Computed values

Rh substituting for Co (site 1 of 2) in Sc4FeCo3 (I4/mmm) (1 in 12) was studied in r2SCAN, where its mean density of states in a window of roughly ±0.4 eV centred on E_F equals 0.534 states/eV per atom.

A neutral La vacancy in SrLaAuGe (F-43m) (32-atom cell) was studied in optPBE-vdW, where its mean density of states in a window of roughly ±0.4 eV centred on E_F equals 0.500 states/eV per atom.

La3Co3Sb (P63/m) was studied in PBEsol, where its mean density of states in a window of roughly ±0.4 eV centred on E_F equals 1.238 states/eV per atom, its spin polarization near E_F equals -42.25 % and its maximum atom-resolved spin moment equals 0.924 μB.

Ti6Ga2As (P-62m) was studied in PBEsol, where its mean density of states in a window of roughly ±0.4 eV centred on E_F equals 0.896 states/eV per atom.